Computed values

DD-PBE0 on HSE06 geometries predicts that a missing germanium atom (v_Ge) in rutile GeO2 [P4_2/mnm] (charge 0, spin 1, about Cs symmetry, nucleus: Ge with 6 O at 1.78 to 2.13 Å, 2.83 Å from the atom with the most spin) (remark: a lower, rearranged state exists; the state is in doubt; the ground state is unsure; the sign means little, as η is near 1) has a nuclear quadrupole coupling constant C_Q of ⁷³Ge of 20.1 MHz.
HSE06 predicts that germanium substituting for silicon next to a missing nitrogen atom (Ge_Si–v_N) in beta-Si3N4 (charge -2, spin 1/2, on the N site with 3 Si at a mean 1.74 Å, about Cs symmetry, nucleus: Ge with 3 N at 2.01 to 2.15 Å and 2 Si at 2.43 Å, part of the defect and with the most spin) has a nuclear quadrupole coupling constant C_Q of ⁷³Ge of 44.3 MHz, a nuclear quadrupole coupling asymmetry η of 0.58, an atomic spin population (Voronoi partitioning) of 0.340 electrons, a net s-electron spin within the atom's projector augmented-wave sphere of 0.145 electrons, a l = 1 component of the spin population in the atom's PAW sphere of 0.079 electrons and a d-orbital spin population in the atom's PAW sphere of 0.008 electrons.